Calculated properties

Formula; Symmetry; System; Functional; Remark; Local Arrhenius slope −k_B ∂ln D/∂(1/T) at 300 °C for net-transport, non-tracer D of whole formula units along c [eV]; log10 D_c of whole formula units (D_c in cm²/s, net transport along c, not tracer) at 100 °C; log10 D_c of whole formula units (D_c in cm²/s, net transport along c, not tracer) at 300 °C; log10 D_c of whole formula units (D_c in cm²/s, net transport along c, not tracer) at 400 °C
tetragonal MoSi₂; I4/mmm, tetragonal; Mo excess of 0.2 at.%; RPBE + transition-state theory with r2SCAN vibrations; "the same calculation in r2SCAN missed its lab check on diffusion in compounds; a lower path may exist; may not be converged with the cell's size"; 2.92; -42.7; -28.9; -25.1